First-principles data

compound  symmetry  system  method  remark  result
3C-SiC  F-43m  P on Si's site next to a vacancy of Si, 3C polytype, charge 0, spin 3/2, about Cs symmetry, nucleus: P with 4 C at 1.75 to 1.84 Å, part of the defect, 4.91 Å from the atom with the most spin  r²SCAN on HSE06 geometries  -  N↑ − N↓ in the atom's Voronoi cell 0.007 electrons
amorphous Ga-Zn oxide (Ga:Zn = 1:2)  -  Ga atom (neighbours O at 1.83, 1.84, 2.00 and 2.18 Å; H at 1.63 Å; nearest metal Ga at 2.93 Å; 1.63 Å from the defect) at an O vacancy holding two H (charge 0; as two H on metals; the missing O was bonded to 2 Ga and 1 Zn; nearest metals Zn at 1.7 Å, Ga at 2.3 Å, Ga at 2.3 Å, Zn at 3.4 Å and Ga at 3.4 Å)  HSE06 on r²SCAN geometries  such values missed their lab check; a learned potential made the glass  nuclear quadrupole coupling constant C_Q of ⁷¹Ga 20.6 MHz; quadrupole asymmetry parameter η 0.84
CoSi2 (cobalt disilicide)  Fm-3m  Cr impurity, chemical potentials bounded by the elemental phases or spontaneous vacancy formation, competing compounds not considered  DFT (r2SCAN)  this method missed its lab check; this route is in doubt  Co-rich equilibrium activation enthalpy of diffusion via V_Co, with its most stable site as the zero of energy 6.54 eV; Si-rich equilibrium activation enthalpy of diffusion via V_Co, with its most stable site as the zero of energy 4.08 eV
a free-standing (101) film of 4 cation layers cut from polar orthorhombic (Pca21) ZrO2  -  polar axis c, with 1 × (F⁻ added on the positive face and O replaced by F on the negative face) per 37 Å² cell  LDA on r²SCAN+rVV10 geometries  not checked against measurements; the bare film is only metastable  energy change ΔE on adding charges to the faces of the bare film by uptake of HF and loss of H2O (per pair, negative when favoured) -3.232 eV
solid Cr(py)(CO)3  -  molecular crystal, space group P21/c, 4 formula units per primitive cell  PBE0-D4//rev-vdW-DF2  the same calculation in rev-vdW-DF2 missed its lab check on differences between like compounds  magnitude of the static lattice energy (vibrations neglected) 99.2 kJ/mol; ΔH_sub(298 K) 92.8 kJ/mol; D4 term of the sublimation energy excluding zero-point and thermal effects 83.7 kJ/mol
TaCl5 adsorbed at the bare TiN(111) surface terminated by Ti atoms  -  adsorbed without dissociation, 1.08/nm²  r²SCAN+rVV10  the program warned about an electronic state; may include a change of the slab's magnetic state; the slab's magnetism is unchecked; the slab's magnetism is probably much exaggerated; at best metastable, as a reacted form is lower in r2SCAN+rVV10  net atoms-in-molecules (Bader) charge on the adsorbate -2.72 e; work function shift upon adsorption 0.26 eV; adsorbate magnetic moment, Hirshfeld spin analysis, magnitude 0.46 Bohr magnetons
beta-trisilicon tetranitride  -  O_i–O_i complex, net magnetization 1 μB (q = -1), 0 μB (q = -2)  HISS  such values missed their lab check  vertical emission energy for radiative capture of an electron by the defect in charge state -1 1.97 eV; optical ionization energy (vertical) for electron detrapping from charge -2 5.27 eV; vertical emission energy for recombination of a valence band hole with the defect in charge state -2 1.35 eV; E_abs for hole photoemission to the valence band from q = -1 (vertical) 4.66 eV
hexagonal lanthanum(III) oxide  P-3m1  C_O, μ_tot(q = +5) = 1 μB, μ_tot(q = +4) = 0 μB, q = +4 in a metastable atomic configuration  hybrid DFT (HSE06)  one charge is never the lowest (negative U); an unsure charge correction; the host also self-traps holes; such energies were too low in their lab check  vertical emission energy for recombination of a valence band hole with the defect in charge state +4 0.82 eV; E_abs for hole photoemission to the valence band from q = +5 (vertical) 3.95 eV
rutile TiO2 with 2 Al for Ti and 1 O vacancy in 8 formula units  -  lowest arrangement found, (101) film strained 50% of the way to the lattice of RuO2, space group P1  DFT (LDA)  not checked against measurements; the film keeps a shear from its dopants' order  in-plane strain imposed via the basal lattice parameter (positive = tensile) -0.82 %; imposed in-plane lattice strain via the c-axis length (+ = tensile) 2.57 %
OH-terminated α-cristobalite SiO2(101) with 4.9 single Si-OH groups per nm²  -  band of the Hf-O stretch of OH bonded to Hf (mixed with the motion of the slab's own bonds; the highest in wavenumber of 3 such; one mode per cell) at the reacting site before the step Hf-O-H* + InMe3 → Hf-O-InMe2* + CH4 (earlier: HfCl4 binds at O-H and loses Cl as HCl, then H2O replaces the grafted group's Cl with OH, releasing HCl (three times)), 1.6 nm² supercell  rev-vdW-DF2  -  ⟨d⟩ of the stretching bonds 1.925 Å
oxidation of the Si-Si bond in the silicon cluster model SiF3-SiH2F by H2O2 in aqueous solution  -  multistep oxidation in 1 M etchant with 3 extra explicit solvent waters  r²SCAN-D4/SMD//B3LYP-D4  this method missed its lab check; the change with temperature is unreliable  log10 of the Eyring rate constant per bond (s⁻¹) at 80 °C and 1 M etchant 8.9
the reaction CH3C(C)NCCHN* → CH3C(C)NC* + HCN* on Al/Co-terminated CoAl(110) precovered with 14.3 Al per nm²  -  0.91 nm² cell  harmonic transition-state theory on r²SCAN+rVV10//rev-vdW-DF2  the same calculation in rev-vdW-DF2 missed its lab check on clean surfaces' barriers; the barrier may be too high, as the path starts above the reactants' lowest state; the surface itself rearranges; the barrier may be too low, as DFT didn't follow the whole path; the slab's lower magnetic state isn't used  300 °C reverse rate constant per site at unit coverages, log10(k/s⁻¹) 6.8
zinc blende Zn0.67Mg0.33O with S on 2.08% of the anion sites  -  stress-free, one quasi-random Zn32Mg16O47S cell  r²SCAN+rVV10  not checked against measurements  a lattice parameter 4.558 Å
amorphous In-Ga-Zn oxide (In:Ga:Zn = 3:2:1)  -  Ga atom (bonded to 4 O; 2.46 Å from the defect) at interstitial H (charge -1; as H on metal; nearest metals In at 1.8 Å, Ga at 2.5 Å, Zn at 2.7 Å, In at 3.0 Å and Ga at 3.1 Å)  DFT (r2SCAN)  such values missed their lab check; a learned potential made the glass; usually not the lowest form at this charge  nuclear quadrupole coupling constant C_Q of ⁷¹Ga 10.4 MHz; quadrupole asymmetry parameter η 0.68
gaseous Al(iPr)2  -  name: diisopropylaluminium  G0W0@ωB97X-D3(BJ)//ωB97X-D3(BJ)  not checked against measurements  binding energy of occupied level 7 counted down from the HOMO, degenerate levels counted once 12.0 eV; binding energy of occupied level 8 counted down from the HOMO, degenerate levels counted once 13.6 eV; binding energy of occupied level 9 counted down from the HOMO, degenerate levels counted once 14.1 eV; binding energy of occupied level 10 counted down from the HOMO, degenerate levels counted once 14.7 eV; binding energy of occupied level 11 counted down from the HOMO, degenerate levels counted once 15.3 eV; binding energy of occupied level 12 counted down from the HOMO, degenerate levels counted once 18.9 eV
LaF3(0001) surface  -  ligand transfer F* + HBr → Br* + HF, which hands Br to a top La atom (originally bonded to 9 F), surface unit cell of 1.33 nm²  ωB97M-V//r²SCAN+rVV10  not checked against measurements  ΔE_min of the bound states found relative to the separated reactants -1.09 eV; ΔE from the most strongly bound state found to the isolated products 0.80 eV
Si(CH3)2(CHCH2)* on Al/Cu-terminated η2-CuAl(001), Miller indices in the b < c < a setting  -  -  rev-vdW-DF2  -  net QTAIM charge on the adsorbate -1.70 e; adsorbate-induced work function change, one adsorbate per 1.23 nm² 0.14 eV; highest unscaled harmonic adsorbate frequency ω_max 3008 1/cm
one S atom on freestanding graphene bearing a divacancy whose 4 pore-rim carbon atoms have been exchanged for N  -  -  r²SCAN+rVV10  barely checked against measurements  energy released on binding the free atom at its most stable site 1.96 eV; change in adsorption energy from the pristine sheet to the deepest site, negative if more strongly bound -1.39 eV
W substituting for Ru at the coincidence interface of RuAl(110) with Si-terminated 3C-SiC(111)  -  one solute atom per 1.64 nm², matched at 13:20 surface cells, rotated by 16.1°, SiC strained by 0.8% and -1.3%  DFT-PBEsol  not checked against measurements; an idealized interface, with no sites tried inside the SiC  min E_seg vs. substitutional solute in bulk RuAl (E_seg < 0: segregation favored) -0.35 eV
V_O defect in amorphous In-Ga-Zn oxide, In/Ga/Zn = 5/1/3  -  simulation cell of 168 atoms, sample ID 5  HISS  a learned potential made the glass; not checked against measurements  long-range diffusion barrier relative to the most stable site, q = +2 1.48 eV
Bi/Na-substituted CaTiO3 in the perovskite structure (1 Ca-site Bi and 1 Ca-site Na per 8 f.u.)  -  lowest in energy of the configurations tested, no applied stress, space group Pm, referred to pseudocubic axes a ≤ b ≤ c  DFT-PBEsol  the same calculation in PBEsol on the r2SCAN+rVV10 structure missed its lab check  clamped-ion permittivity ε∞,a 6.50; high-frequency relative permittivity ε∞ in the b direction 6.42; optical dielectric constant along the c axis 6.33
reaction Ru(CH2CHCHCH2)(PhEt)* → Ru(CH2CHCHCH)(PhEt)* + H* on Ru(0001)  -  PhEt: ethylbenzene  rev-vdW-DF2  this method puts whole depositions too far uphill; a bond is so stretched that an adsorbate may be little more than its pieces  ΔE_rxn (species adsorbed separately) -0.72 eV
Ga-site vacancy close to the Al2SiO5/GaN(0001) interface  -  interface 1: Ga-polar GaN(0001) against Al2SiO5, site 0.8 Å into GaN with 3 N and 1 O neighbours  hybrid DFT (HSE06)  one site in one model; a metastable level; a broken-symmetry spin state; this method missed its lab check  +1/0 trap level above the GaN valence band edge 1.41 eV; Ec − E(+1/0), GaN 1.80 eV; +1/0 CTL referenced to the VBM of amorphous Al2SiO5 2.19 eV; thermodynamic transition level (+1/0), energy below the conduction band minimum of amorphous Al2SiO5 3.52 eV; 0/-1 trap level above the GaN valence band edge 1.31 eV; Ec − E(0/-1), GaN 1.90 eV
bare bixbyite Y2O3(111)  -  reaction Y* + 3 HCl(g) + 2 N2H4(g) → Y vacancy holding 3 H + YCl3(N2H4)2(g) at a top Y atom (originally bonded to 5 O), 1.94 nm² cell  RPBE//r²SCAN+rVV10  not checked against measurements  overall reaction energy per atom removed -2.65 eV